DFT results

| Compound | Space group | Case | Theory | Theoretical E_gap [eV] |
|---|---|---|---|---|
| ordered Hf₀.₅Ti₁.₅Pd | P4mm, #99 | - | OFR2 | 0.0 |
| ordered CdS₀.₅Se₀.₅ | Pmn2₁, #31 | - | HSE | 1.7 |
| In₂Sb | P6₃/mmc, #194 | - | rSCAN | 0.0 |
| ZrTeS4 | C2/m | - | HISS+SOC | 1.6 |
| WMoSi₂C₄ | P3m1, #156 | under uniaxial strain of +1% in the [0001] direction | HSE | 0.0 |
| Cd3HgSn4S4 | Cm | +2% uniaxial strain along [001] | r²SCAN | 0.0 |
| NiTaO₄ | F222, #22 | using the FeTaO₄ cell parameters | PBEsol+DMFT | 0.0 |
| K₄SnPbSe₂Te₂ | Pm, #6 | - | DSH+SOC | 1.7 |